Computed values

Q: What does DFT-PBE give for ordered W0.75Mo0.25Si2(010) (Immm, orthorhombic) (d_slab = 11.8 Å)?
A: The mean nearest-neighbor separation is 2.567 angstrom, the film thickness (nucleus to nucleus) is 10.31 angstrom and the minimum atomic pair distance r_min is 2.520 angstrom.

Q: What does DFT-PBEsol give for the (110) surface of L10 NiFe (P4/mmm) (7.0 Å film)?
A: The mean nearest-neighbor separation is 2.431 angstrom, the film thickness (nucleus to nucleus) is 5.216 angstrom and the minimum atomic pair distance r_min is 2.421 angstrom.

Task: estimate the PBE+D3(BJ) result for a sheet of ordered BiSbS1.5Te1.5 (C2/m, monoclinic) (N = 2 layers).
Answer: mean nearest-neighbor separation 2.827 angstrom, thickness t measured between outermost atomic centres 17.14 angstrom and mean interlayer d-spacing 9.802 angstrom

Task: estimate the PBE+D3(BJ) result for a sheet of ordered GaTe0.5Se0.5 (P-3m1, trigonal) (N = 2 layers).
Answer: mean nearest-neighbor separation 2.514 angstrom, thickness t measured between outermost atomic centres 13.15 angstrom and mean interlayer d-spacing 8.368 angstrom

Task: estimate the DFT-PBE result for the (010) facet of hafnium molybdenum phosphide (HfMoP2) (Imm2, orthorhombic) (d_slab = 5.1 Å).
Answer: mean nearest-neighbor separation 2.447 angstrom, film thickness (nucleus to nucleus) 3.468 angstrom and minimum atomic pair distance r_min 2.397 angstrom

Q: What does DFT-PBEsol give for rutile TiO2(100) (P42/mnm, tetragonal) (d_slab = 6.9 Å)?
A: The mean nearest-neighbor separation is 1.869 angstrom, the film thickness (nucleus to nucleus) is 6.463 angstrom and the minimum atomic pair distance r_min is 1.842 angstrom.

Q: What does DFT-PBE give for the (010) surface of Nb3WSi8 (Immm) (4.1 Å film)?
A: The mean nearest-neighbor separation is 2.504 angstrom, the film thickness (nucleus to nucleus) is 2.498 angstrom and the minimum atomic pair distance r_min is 2.435 angstrom.

Task: estimate the DFT-PBE result for the (11-20) facet of gold gallium telluride (AuGaTe2) (R3m, rhombohedral) (d_slab = 9.1 Å).
Answer: mean nearest-neighbor separation 2.649 angstrom, film thickness (nucleus to nucleus) 8.101 angstrom and minimum atomic pair distance r_min 2.615 angstrom

Q: What does DFT-PBEsol give for the (10-10) facet of hafnium zirconium nitride (HfZr2N3) (P-3m1, trigonal) (d_slab = 8.3 Å)?
A: The mean nearest-neighbor separation is 2.141 angstrom, the film thickness (nucleus to nucleus) is 7.027 angstrom and the minimum atomic pair distance r_min is 2.030 angstrom.

Q: What does DFT-PBEsol give for the (110) facet of niobium carbide (NbC) (F-43m, cubic) (d_slab = 6.8 Å)?
A: The mean nearest-neighbor separation is 2.022 angstrom, the film thickness (nucleus to nucleus) is 5.119 angstrom and the minimum atomic pair distance r_min is 2.009 angstrom.

Q: What does DFT-r2SCAN give for the (10-10) facet of tantalum niobium nitride (Ta5NbN6) (P-62m, hexagonal) (d_slab = 4.5 Å)?
A: The mean nearest-neighbor separation is 1.999 angstrom, the film thickness (nucleus to nucleus) is 3.459 angstrom and the minimum atomic pair distance r_min is 1.979 angstrom.

Q: What does DFT-PBEsol give for the (001) surface of eta-AuSn4 (Ccce) (6.4 Å film)?
A: The mean nearest-neighbor separation is 2.700 angstrom and the minimum atomic pair distance r_min is 2.683 angstrom.

Q: What does DFT-PBE give for KSbS2(001) (C2/c, monoclinic) (d_slab = 5.9 Å)?
A: The mean nearest-neighbor separation is 2.623 angstrom, the film thickness (nucleus to nucleus) is 3.220 angstrom and the minimum atomic pair distance r_min is 2.359 angstrom.

Task: estimate the DFT-PBEsol result for the (100) surface of Bi2O2S (I4/mmm) (5.7 Å film).
Answer: mean nearest-neighbor separation 2.360 angstrom, film thickness (nucleus to nucleus) 4.144 angstrom and minimum atomic pair distance r_min 2.106 angstrom

Q: What does DFT-r2SCAN give for the (10-10) facet of niccolite (NiAs) (d_slab = 6.2 Å)?
A: The mean nearest-neighbor separation is 2.353 angstrom, the film thickness (nucleus to nucleus) is 4.950 angstrom and the minimum atomic pair distance r_min is 2.333 angstrom.

Q: What does DFT-PBEsol give for 9R-ZnS(11-20) (d_slab = 3.8 Å)?
A: The mean nearest-neighbor separation is 2.238 angstrom, the film thickness (nucleus to nucleus) is 2.245 angstrom and the minimum atomic pair distance r_min is 2.237 angstrom.

Task: estimate the DFT-r2SCAN result for ordered AlP0.25As0.25Sb0.5(010) (Cm, monoclinic) (d_slab = 10.4 Å).
Answer: mean nearest-neighbor separation 2.454 angstrom, film thickness (nucleus to nucleus) 9.219 angstrom and minimum atomic pair distance r_min 2.314 angstrom

Task: estimate the DFT-PBEsol result for ordered In0.25Ga0.25Al0.5N(11-20) (P3m1, trigonal) (d_slab = 6.5 Å).
Answer: mean nearest-neighbor separation 1.875 angstrom, film thickness (nucleus to nucleus) 5.395 angstrom and minimum atomic pair distance r_min 1.779 angstrom

Task: estimate the DFT-r2SCAN result for the (100) facet of scandium gallium nitride (Sc2GaN3) (Cmc21, orthorhombic) (d_slab = 5.4 Å).
Answer: mean nearest-neighbor separation 2.003 angstrom, film thickness (nucleus to nucleus) 3.415 angstrom and minimum atomic pair distance r_min 1.975 angstrom

Task: estimate the DFT-PBE result for cubic PdSe2(001) (d_slab = 12.5 Å).
Answer: mean nearest-neighbor separation 2.479 angstrom, film thickness (nucleus to nucleus) 11.08 angstrom and minimum atomic pair distance r_min 2.408 angstrom

Q: What does DFT-PBEsol give for the (100) surface of CoCuGe2 (Pmn21) (8.7 Å film)?
A: The mean nearest-neighbor separation is 2.323 angstrom, the film thickness (nucleus to nucleus) is 6.970 angstrom and the minimum atomic pair distance r_min is 2.269 angstrom.

Q: What does DFT-PBE give for 1H-CaAlSi(11-20) (d_slab = 8.4 Å)?
A: The mean nearest-neighbor separation is 2.687 angstrom, the film thickness (nucleus to nucleus) is 6.754 angstrom and the minimum atomic pair distance r_min is 2.418 angstrom.

Q: What does DFT-PBEsol give for TiSi2-type TiGe2(100) (d_slab = 5.0 Å)?
A: The mean nearest-neighbor separation is 2.507 angstrom, the film thickness (nucleus to nucleus) is 3.436 angstrom and the minimum atomic pair distance r_min is 2.460 angstrom.

Q: What does DFT-PBEsol give for the (010) facet of titanium silicide (TiSi) (Cmmm, orthorhombic) (d_slab = 8.3 Å)?
A: The mean nearest-neighbor separation is 2.620 angstrom, the film thickness (nucleus to nucleus) is 6.173 angstrom and the minimum atomic pair distance r_min is 2.619 angstrom.

Q: What does PBE+D3(BJ) give for a sheet of PbSn3O4 (P4mm) (3 layers)?
A: The mean nearest-neighbor separation is 2.242 angstrom, the thickness t measured between outermost atomic centres is 12.28 angstrom and the mean interlayer d-spacing is 4.913 angstrom.

Task: estimate the DFT-PBE result for the (110) facet of Fe2CoNi intermetallic (P4/mmm, tetragonal) (d_slab = 8.2 Å).
Answer: mean nearest-neighbor separation 2.406 angstrom, film thickness (nucleus to nucleus) 6.360 angstrom and minimum atomic pair distance r_min 2.381 angstrom

Task: estimate the DFT-PBE result for Hf2TiCN2(010) (Imm2, orthorhombic) (d_slab = 4.5 Å).
Answer: mean nearest-neighbor separation 2.168 angstrom, film thickness (nucleus to nucleus) 2.414 angstrom and minimum atomic pair distance r_min 2.142 angstrom

Task: estimate the DFT-r2SCAN result for the (010) facet of hafnium titanium carbide (HfTiC) (Cmmm, orthorhombic) (d_slab = 7.6 Å).
Answer: mean nearest-neighbor separation 2.170 angstrom, film thickness (nucleus to nucleus) 6.668 angstrom and minimum atomic pair distance r_min 2.142 angstrom

Task: estimate the PBE+D3(BJ) result for a sheet of BiSbTe3 (P21/m) (1 layer).
Answer: mean nearest-neighbor separation 3.025 angstrom, thickness t measured between outermost atomic centres 7.507 angstrom, cell length a 4.290 angstrom and lattice parameter b 7.449 angstrom

Q: What does rev-vdW-DF2 give for a sheet of r-BN (R3m, rhombohedral) (N = 2 layers)?
A: The mean nearest-neighbor separation is 1.449 angstrom, the thickness t measured between outermost atomic centres is 3.283 angstrom and the mean interlayer d-spacing is 3.281 angstrom.

Q: What does DFT-r2SCAN give for the (110) surface of Hf2ZrCN2 (I4mm) (6.8 Å film)?
A: The mean nearest-neighbor separation is 2.219 angstrom, the film thickness (nucleus to nucleus) is 4.719 angstrom and the minimum atomic pair distance r_min is 2.140 angstrom.

Task: estimate the DFT-PBE result for the (11-20) surface of TaNbN2 (P-6m2) (5.9 Å film).
Answer: mean nearest-neighbor separation 2.114 angstrom, film thickness (nucleus to nucleus) 4.240 angstrom and minimum atomic pair distance r_min 2.047 angstrom